Simulation summary

1. clean (100)-oriented tungsten surface, one impact of a neutral 8 eV He atom, incident along the normal, on a line that passes 1.19 Å from W at the top and 1.11 Å from W 1.5 Å below the top, slab at 0 K: r2SCAN molecular dynamics (remark: not checked against measurements; one trajectory, not a mean) kinetic energy of the reflected He 7.52 eV, share of its energy that the reflected He keeps 94.0 %, exit angle of the reflected He (from the normal) 39 degrees, scattering angle of the reflected He (from its incident direction) 141 degrees